Calculated properties

Within r²SCAN+rVV10, a CuInP2S6-type monolayer of CuInP2Se6 at the transition state of uniform reversal with its dipole like the polar form's (the polar form is taken with its dipole pointing up, in an applied vertical field D/ε0, positive upward, atoms held fixed) (remark: not checked against measurements) is found to have an energy relative to its polar form at 2 V/nm of 130.26 meV per 10-atom cell.